According to DD-PBE0 on HSE06 geometries, Be on B's site next to a vacancy of N in h-BN [P63/mmc] (at the measured lattice, charge +1, spin 1/2, about Cs symmetry, nucleus: B with 3 N at 1.43 to 1.48 Å, 2.38 Å from the atom with the most spin, mean of 2 alike) (remark: this charge is never the stable one) has an isotropic hyperfine parameter a for ¹¹B of 10.7 MHz, a ¹¹B anisotropic hyperfine constant b (A∥ = a + 2b) of 1.44 MHz, a ¹¹B nuclear quadrupole coupling eQV_zz/h of 3.60 MHz and a site spin magnetisation (Voronoi-cell integration) of 0.010 electrons.

At the PW6B95-D3(BJ)//ωB97X-D3(BJ) level, the entrance-channel complex of the gas-phase RhHCl₂ + AlH₃ → RhH₂Cl + AlH₂Cl exchange reaction (triplet) (remark: not checked against measurements) shows an enthalpy relative to the separated reactants at 298 K of -97.9 kJ/mol.

According to HSE06 ΔSCF on r²SCAN+rVV10 geometries, a C atom (in C4F3; bonded to F and C, and to N of the surface) of reacted hexafluorobutadiene (split into 3 × F (on Al) and C4F3 (on Al and N)) on bare AlN(10-10) (coverage 1.08 per nm²) (remark: its lab check passed, but had no case like this; other products may be lower; less sure, as electrons probably drifted into a level that the hole pulls down) has a C 1s binding energy (referenced to the vacuum level of the adsorbate-free surface, calibrated to one measured line) of 293.61 eV.

At the HSE06 on r²SCAN geometries level, an O atom (bonded to 4 In at 2.09 to 2.53 Å) in In-Ga-Zn oxide (amorphous, 10:1:1 metal atomic ratio) (defect-free, quenched sample 5) (remark: such values missed their lab check; a learned potential made the glass) shows a ¹⁷O C_Q of 2.97 MHz.

According to r2SCAN, Be(Ir) in orthorhombic IrSi [Pnma] (rich limits set by the pure elements or spontaneous vacancies, ignoring other compounds) (remark: not checked against measurements) has a defect formation energy of dissolved Be, Ir-rich chemical potentials, bulk Be reference of 1.09 eV and a defect formation energy of dissolved Be, Si-rich chemical potentials, bulk Be reference of -0.37 eV.

At the r2SCAN level, the (Be(Ga) + Sc(Ga)) complex in GaN (charge -1) shows a net atomic charge from Bader analysis for one N atom 1.1 Å from the center of the defect of -1.79 e, a net atomic charge from Bader analysis for one N atom 2.0 Å from the center of the defect of -1.73 e, a N Bader charge averaged over 2 atoms located 2.7 Å from the center of the defect of -1.67 e, a Ga Bader charge averaged over 2 atoms located 2.7 Å from the center of the defect of 1.60 e, a Ga Bader charge averaged over 2 atoms located 2.8 Å from the center of the defect of 1.59 e and a N Bader charge averaged over 2 atoms located 2.9 Å from the center of the defect of -1.73 e.

According to r2SCAN, a carbon dangling bond back-bonded to three silicon atoms near the interface of Al₂O₃ with the (0001) face of 4H-SiC (0.9 Å into the 4H-SiC from interface 2, the C face, (000-1), of 4H-SiC against Al2O3, total charge 0, reaction: C-H → bare C + H in a nearby bond) (remark: one path at one site in one model; may include a change elsewhere in the stack; only H's modes are counted; the same calculation in HSE06 missed its lab check) has a ΔZPE of the forward barrier for H of -0.142 eV, a ZPE correction to the forward barrier (D) of -0.100 eV, a zero-point shift of the backward barrier, protium of -0.138 eV, a zero-point contribution to the barrier of the back reaction with deuterium of -0.098 eV, a zero-point vibrational energy (ZPVE) correction to the energy of reaction, with H of -0.004 eV and a ZPE correction to the reaction energy (D) of -0.003 eV.

According to r2SCAN, an O atom (bonded to 3 In; 3.06 Å from the defect) at an O vacancy holding one H (charge +1; as H on metal; the missing O was bonded to 3 In and 1 Zn; nearest metals In at 2.1 Å, In at 2.2 Å, In at 2.6 Å, Zn at 3.3 Å and In at 3.4 Å) in amorphous In-Zn-O with In:Zn = 5:1 (remark: such values missed their lab check; a learned potential made the glass) has a ¹⁷O C_Q of 5.39 MHz and an EFG asymmetry parameter η of 0.33.